Calculated properties

PBEsol run on InRu3Y4 (P4/mmm, no. 123), Ge_In, site fraction 1/4 finished: D(E) averaged from about 0.4 eV below to about 0.4 eV above EF = 0.561 states/eV per atom
r²SCAN run on Ca5LaN4 (C2/m, no. 12), (010) slab, thickness t = 7.2 Å finished: D(E) averaged from about 0.2 eV below to about 0.2 eV above EF = 0.278 states/eV per atom
mBEEF run on Rb2CaZn2S4 (C2/m) (remark: doubtful: it includes the strain energy of another functional's geometry) finished: heat of formation = -1.41 eV/atom
r2SCAN+SOC run on Au6GaZn8 (R-3, no. 148), (10-11) slab, thickness t = 11.9 Å (remark: doubtful: the cells may differ in a second way, such as a distortion that only some of them made, so their differences needn't come from the stated change) finished: E_vac − EF = 4.64 eV